{"formula": "gaseous Nb(O)Me", "case": "name: methyloxoniobium", "xc": "ωB97M-V//ωB97X-D3(BJ)", "Nb 4d character of the orbital vacated on vertical ionization [%]": 47, "Nb 5s character of the orbital vacated on vertical ionization [%]": 41, "fraction of the vertically ionized orbital outside the occupied free-atom shells [%]": 6, "RMS radius of the orbital vacated by vertical ionization [Å]": 1.7}